Simulation summary

Calculations on C6H10Cl4N4Pt (P-1, No. 2) (at 6 GPa) with M05 yield a theoretical band gap of 5.18 eV.

Calculations on VAuF6 (R-3, No. 148) (+2% uniaxial strain along [0001]) with PBEsol+U yield a theoretical band gap of 0.79 eV.

With B1WC, we obtain for VAg3Te4 (P-43m, No. 215) a theoretical band gap of 1.45 eV.

Calculations on VZr2Te4 (P-1, No. 2) with GGA-PBEsol yield a theoretical band gap of 0.00 eV.

Calculations on ordered PbHf0.5Zr0.5O3 (Fm-3m, No. 225) with rSCAN yield a theoretical band gap of 2.89 eV.

With HSE, we obtain for NiCu4Ag2In2 (C2/m) (on the lattice of AuCu4Ag2In2) a theoretical band gap of 0.00 eV.

With HSE, we obtain for Pt5Pd (P4/mmm) a theoretical band gap of 0.00 eV.

With PBEsol+DMFT, we obtain for MoNi3 (Pmmn) (-2.4% biaxial strain in the (010) plane) a theoretical band gap of 0.00 eV.